{"compound": "Hf3Sn3N8", "space_group": "P-6", "method": "PET-OMAD-S (machine-learned potential)", "C44 [GPa]": 16.07}
{"compound": "YScGa2N4", "space_group": "R-3m", "method": "PET-OMAD-S+D3(BJ) (machine-learned potential)", "C44 [GPa]": 71.69, "Voigt-Reuss-Hill Poisson ratio ν_VRH": 0.331, "longitudinal wave speed cL in a polycrystal [km/s]": 6.986, "S-wave velocity of the polycrystalline material [km/s]": 3.511, "Debye temperature ΘD from the average sound velocity [K]": 531.0}
{"compound": "Cu3Au-type NbIr3", "method": "DFT (r2SCAN)", "C44 [GPa]": 264.2}
{"compound": "MgCo3O4", "space_group": "P3m1", "method": "rigid-ion Morse (force field)", "C44 [GPa]": 39.93}